First-principles data

Calculations on CaSc2HfO6 (calcium scandium hafnium oxide) (#146) with r2SCAN shifted to the HSE06 gap yield a lowest photon energy with direct absorption coefficient α_dir ≥ 1 μm⁻¹ of 6.41 eV, a calculated E_onset − E_g of 0.07 eV, a lowest photon energy with direct absorption coefficient α_dir ≥ 10 μm⁻¹ of 6.49 eV, a direct absorption coefficient at 589 nm of 0.00 per μm and a limiting efficiency of a 0.5-micrometre-thick solar cell based on the direct absorption spectrum of 0.0 %.